Calculated properties

Crystal	Space group	Case	Method	Remark	Result
HgCd2MgS4	Pm	Bi replacing Mg, 1 in 4	r2SCAN-L	doubtful: it includes the strain energy of another functional's geometry	substitution energy 3.79 eV
MnV2Ti2(110) slab	I4/mmm	8.5 Å film	r2SCAN	-	mean nearest-neighbour distance 2.419 Å; separation of the film's two opposite outermost atomic planes 6.238 Å; shortest interatomic contact 2.367 Å
Ni6PtCo2Fe3	P3m1	-	EAM (force field)	-	arithmetic mean of the Voigt and Reuss shear moduli 58.37 GPa; polycrystalline Young's modulus (Hill) 156.5 GPa; c11 276.2 GPa; c12 122.3 GPa; c13 93.83 GPa; c33 296.4 GPa
InAlCl6	-	Se substituting for Cl in a sheet, 1 in 24	TM	-	M_tot per cell 1 μB; largest local spin magnetic moment μ_spin 0.538 μB
Li2TeI6	-	Se replacing Te in a sheet, 1 in 7	HSE06	doubtful: it includes the strain energy of another functional's geometry	substitution energy 1.15 eV
In5Ag4	-	thin (100)-oriented layer, about 10 Å thick, with Sn for the outermost In	r2SCAN	-	DOS near EF (about ±0.2 eV) 0.350 states/eV per atom
W3Nb13	Amm2	neutral W vacancy (next to 7 Nb and 1 W), 32-atom cell, Nb-rich	optPBE-vdW	doubtful: it includes the strain energy of another functional's geometry	ΔEf 2.61 eV
LaMnSbO6	P312	(11-20) surface, 10.2 Å film	HISS	-	net spin moment 0.33 μB per atom
In3GaSe4	Pm-3m	-	HSE06	-	volume 24.2 Å^3/atom
AlHf2B6	-	thin (10-10)-oriented layer, about 9 Å thick ({11-20} on the underlying hexagonal axes), with Ti for the outermost Hf	HSEsol+SOC	-	DOS near EF (about ±0.2 eV) 0.348 states/eV per atom
FeNa2Br4	Cmmm	-	r2SCAN	-	a-axis lattice constant 8.547 Å; unit-cell edge length b 11.55 Å; unit-cell edge length c 3.997 Å
InHf5(10-10) slab	P-62m	4.7 Å film	r2SCAN+D3(BJ)	doubtful: it includes the strain energy of another functional's geometry	E_surf 2.40 J/m^2